r²SCAN predicts that MgAu2Zn (P4/mmm) has a real dielectric function ε1(633 nm) of -22 and an imaginary part of the dielectric constant at a wavelength of 633 nm of 19.
r²SCAN predicts that AuInGa4 (C2/m) has a real dielectric function ε1(633 nm) of -35 and an imaginary part of the dielectric constant at a wavelength of 633 nm of 25.
r²SCAN gives monoclinic IrLa2Sn2 (C2/m) a real dielectric function ε1(633 nm) of 4.7 and an imaginary part of the dielectric constant at a wavelength of 633 nm of 14.
r²SCAN gives trigonal ordered Ba0.5Ca0.5PdIn (P-3m1) a real dielectric function ε1(633 nm) of -5.9 and an imaginary part of the dielectric constant at a wavelength of 633 nm of 12.
r²SCAN gives Sr3Ag2Sn7 (P2/m) a real dielectric function ε1(633 nm) of -7.8 and an imaginary part of the dielectric constant at a wavelength of 633 nm of 16.
r²SCAN gives hexagonal Ca2PtSi3 (P6/mmm) a real dielectric function ε1(633 nm) of 7.7 and an imaginary part of the dielectric constant at a wavelength of 633 nm of 9.5.
r²SCAN predicts that CaPtZn (Pnma) has a real dielectric function ε1(633 nm) of -0.27 and an imaginary part of the dielectric constant at a wavelength of 633 nm of 19.
r²SCAN gives orthorhombic Nb5Ta (Cmmm) a real dielectric function ε1(633 nm) of -1.6 and an imaginary part of the dielectric constant at a wavelength of 633 nm of 15.
r²SCAN predicts that orthorhombic SbTiV (Pmmn) has a real dielectric function ε1(633 nm) of 3.8 and an imaginary part of the dielectric constant at a wavelength of 633 nm of 23.
r²SCAN gives orthorhombic GdNiSn (Pnma) a real dielectric function ε1(633 nm) of 3.7 and an imaginary part of the dielectric constant at a wavelength of 633 nm of 16.
r²SCAN predicts that orthorhombic AsRhZr2 (Amm2) has a real dielectric function ε1(633 nm) of 6.6 and an imaginary part of the dielectric constant at a wavelength of 633 nm of 24.
r²SCAN gives orthorhombic AuRhZn4 (Immm) a real dielectric function ε1(633 nm) of -2.0 and an imaginary part of the dielectric constant at a wavelength of 633 nm of 10.
r²SCAN gives Ni3AuBi8 (R-3) a real dielectric function ε1(633 nm) of -13 and an imaginary part of the dielectric constant at a wavelength of 633 nm of 30.
r²SCAN predicts that tetragonal GeHfRh2 (I4/mmm) has a real dielectric function ε1(633 nm) of 6.6 and an imaginary part of the dielectric constant at a wavelength of 633 nm of 27.
r²SCAN predicts that Ba2YZrO6 (Fm-3m) has a real dielectric function ε1(633 nm) of 2.9 and an imaginary part of the dielectric constant at a wavelength of 633 nm of 0.13.
r²SCAN gives monoclinic Al6GaZn5 (P2/m) a real dielectric function ε1(633 nm) of -24 and an imaginary part of the dielectric constant at a wavelength of 633 nm of 36.